With r2SCAN+rVV10, we obtain for a neutral Ge atom on Ga's site in clean GaAs(001) beta2(2x4) (in-plane supercell area 2.55 nm²) (remark: this method missed its lab check) a layer-6-to-layer-2 threefold-site segregation energy, negative if favourable of -0.67 eV.